VO₂ (vanadium dioxide) (space group C2/m)
functional: DFT-r2SCAN
Wulff-averaged surface energy: 0.59 J m⁻²
relative area of the most exposed facet family in the Wulff construction: 32 %
flatness of the Wulff construction: 2.03
crystal elongation from the Wulff construction: 1.09
degree of sphericity of the equilibrium crystal habit: 0.81
E_f of a 5 nm nanoparticle: -2.532 eV/atom

intermetallic Rb₃Ag₁₁Cd₁₀ (space group P-6)
functional: r2SCAN+rVV10
Wulff-averaged surface energy: 0.29 J m⁻²
relative area of the most exposed facet family in the Wulff construction: 68 %
flatness of the Wulff construction: 4.2
crystal elongation from the Wulff construction: 1
degree of sphericity of the equilibrium crystal habit: 0.66
E_f of a 5 nm nanoparticle: 0.061 eV/atom

Hf4Zr9N14 (space group P-3m1)
functional: DFT-r2SCAN
Wulff-averaged surface energy: 0.58 J m⁻²
relative area of the most exposed facet family in the Wulff construction: 79 %
flatness of the Wulff construction: 6.9
crystal elongation from the Wulff construction: 1
degree of sphericity of the equilibrium crystal habit: 0.52
E_f of a 5 nm nanoparticle: -1.772 eV/atom

Gd3BiO6 (space group P-3m1)
functional: DFT-r2SCAN
Wulff-averaged surface energy: 0.56 J m⁻²
relative area of the most exposed facet family in the Wulff construction: 59 %
flatness of the Wulff construction: 2.83
crystal elongation from the Wulff construction: 1
E_f of a 5 nm nanoparticle: -2.974 eV/atom